Computed values

Task: estimate the DFT-LDA result for GaSbO4 in P3121, #152 (constrained to the GaAsO4 lattice).
Answer: orientationally averaged effective hole mass (harmonic average) 4.816 m_e

Q: What does DFT (PBE) give for GaAl3PAs3 in Cm, #8 (+1.6% [010] uniaxial strain)?
A: The orientationally averaged effective hole mass (harmonic average) is 0.215 m_e, the energy difference ΔE with respect to the unstrained lattice is 1.926 meV/atom and the σ (uniaxial, tension positive) is 1.701 GPa.